DFT results

| Crystal | Theory | Remark | Result |
|---|---|---|---|
| TiB(001)/Al(100) stack, lattice match 2 | r2SCAN+rVV10 | - | work per unit area to separate the interface into two free surfaces 3.32 J/m2; shortest distance across the interface 2.19 Å; work function of the film minus that of the substrate -0.684 eV |
| ScAuSn(110)/Ga2AsP(100) [zincblende (110)] stack | r2SCAN+rVV10 | - | work per unit area to separate the interface into two free surfaces 1.49 J/m2; shortest distance across the interface 2.51 Å; interface dipole potential -0.289 eV |
| MnGa(110)/CaMg2Bi2(0001) stack | r2SCAN+rVV10 | this method failed a lab check: work of separation | work per unit area to separate the interface into two free surfaces 1.12 J/m2 |
| Au(100)/SnF4(001) stack | r2SCAN+rVV10 | this method failed a lab check: work of separation | work per unit area to separate the interface into two free surfaces 0.388 J/m2 |
| Gd2BiO2(001)/cubic TaN(100) stack | r2SCAN+rVV10 | - | work per unit area to separate the interface into two free surfaces 1.65 J/m2; shortest distance across the interface 2.96 Å; work function of the film minus that of the substrate 1.90 eV |
| Nb3Ge(100)/Ni2Si(001) stack, lattice match 3 | r2SCAN+rVV10 | - | work per unit area to separate the interface into two free surfaces 4.58 J/m2; shortest distance across the interface 2.44 Å; work function of the film minus that of the substrate -0.980 eV |
| ZnTe(110)/SrTa2O6(001) stack | r2SCAN+rVV10 | - | work per unit area to separate the interface into two free surfaces 0.460 J/m2; shortest distance across the interface 2.06 Å; interface dipole potential 0.751 eV |
| Pa-3 MgSe2(110) on P42/nmc ZrO2(100) | r2SCAN+rVV10 | - | work per unit area to separate the interface into two free surfaces 1.04 J/m2; shortest distance across the interface 1.98 Å; interface dipole potential 1.67 eV |
| BiNbO4(010)/BiGaO3(010) stack, lattice match 2 | r2SCAN+rVV10 | - | work per unit area to separate the interface into two free surfaces 1.71 J/m2; shortest distance across the interface 2.14 Å; interface dipole potential -0.230 eV |
| Sb2Te3(0001)/cubic CdSe(111)A stack | r2SCAN+rVV10 | - | work per unit area to separate the interface into two free surfaces 0.360 J/m2; shortest distance across the interface 3.17 Å; interface dipole potential -0.383 eV |
| Pnnm RuP2(001) on P63/mmc MoSe2(0001), fit 2 | r2SCAN+rVV10 | - | work per unit area to separate the interface into two free surfaces 0.753 J/m2; shortest distance across the interface 2.54 Å; interface dipole potential 0.274 eV |
| Bi2Te3(0001)/BiOF(001) stack | r2SCAN+rVV10 | - | work per unit area to separate the interface into two free surfaces 0.301 J/m2; shortest distance across the interface 3.36 Å; interface dipole potential -0.174 eV |
| PrHg(100)/Cu6Sn5(001) stack | r2SCAN+rVV10 | - | work per unit area to separate the interface into two free surfaces 2.53 J/m2; shortest distance across the interface 2.58 Å; work function of the film minus that of the substrate -1.43 eV |
| AlAs(110)/Ge2ON2(110) stack | r2SCAN+rVV10 | - | work per unit area to separate the interface into two free surfaces 1.50 J/m2; shortest distance across the interface 1.79 Å; interface dipole potential 0.450 eV |
| Ni(001) coating on Ga2O3(100) (β-gallia structure) | r2SCAN+rVV10 | this method failed a lab check: a work of adhesion's change between two substrates | reversible work per unit area to separate the interface into two free surfaces 1.15 J/m2; interfacial work of adhesion (bounded above by 2γ of the metal) 1.15 J/m2; contact angle 127 degrees |
| NiS(02-21)/BaZnF4(010) stack | r2SCAN+rVV10 | this method failed a lab check: work of separation | work per unit area to separate the interface into two free surfaces 0.369 J/m2 |